Computed values

ZrNbFe2AsP (Pmn21) by SCAN => electronic DOS in a window of about ±0.4 eV centered on the Fermi energy 0.625 states/eV per atom